First-principles data

Task: estimate the LAK on r2SCAN geometries result for an O atom (bonded to 1 In and 3 Zn; 3.37 Å from the defect) at an O vacancy holding one H (charge +1; as H on metal; the missing O was bonded to 3 In; nearest metals In at 1.9 Å, In at 2.1 Å, In at 2.1 Å, Zn at 3.2 Å and Zn at 3.4 Å) in low-density non-crystalline InGaZnO4 (mass density 4.75 g/cm³) (remark: such values missed their lab check; a learned potential made the glass).
Answer: ¹⁷O QCC (C_Q) 3.01 MHz